DFT results

Measurements on Nb2O5 (phase not stated) find a formation enthalpy of -455.2 kcal/mol (298 K, combustion calorimetry). According to r2SCAN+D3(BJ), Nb2O5 (No. 59) has a formation energy of -2.87 eV per atom.
According to HISS, YAlGe (No. 187) has a density of states within about 0.2 eV of the Fermi level of 0.160 states/eV per atom and a mean Fermi velocity of 5.588 10⁵ m/s.
According to PBEsol, Cd2HgSe3 (No. 156) (remark: without LO-TO splitting) has a highest zone-center phonon of 187 cm⁻¹.
According to r2SCAN, AgHgPS4 (No. 7) has a formation energy of -0.29 eV per atom.
At the PET-MAD-S 1.6 (machine-learned potential) level, Ag2HgSnS3Se (No. 8) shows a volume of 25.5 Å³ per atom.
At the MS2 level, LiIrSe2 (No. 164) (remark: doubtful: it includes the strain energy of another functional's geometry) shows a formation energy of -0.64 eV per atom.
According to r2SCAN, In8NP7 (P-4m2) has a lowest optical phonon at the zone centre (negative if imaginary) of 62.15 cm⁻¹, a mean lattice thermal conductivity at 300 K of 33.73 W/(m K), a lattice thermal conductivity across the c axis at 300 K of 33.56 W/(m K), a lattice thermal conductivity along the c axis at 300 K of 34.07 W/(m K) and a mean lattice thermal conductivity at 300 K with a single isotope of each element of 33.89 W/(m K).
At the DD-r2SCANH level, Li4Se3S (No. 156) shows a calculated smallest direct gap of 1.717 eV.
According to PBEsol, Ag2ZnSnS4 (No. 121) has a volume of 22.2 Å³ per atom.
At the r2SCAN+D3(BJ) level, ullmannite-type IrBiSe shows a volume of 21.0 Å³ per atom.
At the HSE06 level, Sc2Ni8AlIn (Immm) shows a density of states within about 0.4 eV of the Fermi level of 0.440 states/eV per atom, a shear modulus (Hill average) of 62.09 GPa, a Young's modulus (Hill average) of 162.9 GPa, a highest zone-centre vibration of the computed cell of 453.7 cm⁻¹, a Poisson's ratio (Hill average) of 0.312 and a longitudinal speed of sound in a polycrystal of 5.670 km/s.
At the TASK level, NaNbTe2 (P-6m2) shows a calculated smallest direct gap of 1.018 eV.
At the B3PW91 level, Sn5SSe2Te2 (No. 160) (remark: doubtful: the cells may differ in a second way, such as a distortion that only some of them made, so their differences needn't come from the stated change) shows a calculated smallest direct gap of 0.655 eV.
At the r2SCAN level, CsAg2Br3 (No. 71) shows a lowest optical phonon at the zone centre (negative if imaginary) of 25.29 cm⁻¹.
According to HSE06, Ge3Si2C (No. 156) has a formation energy of 0.37 eV per atom.
According to HSEsol, Pt2Al3 (No. 139) (remark: without LO-TO splitting) has a highest zone-center phonon of 428 cm⁻¹.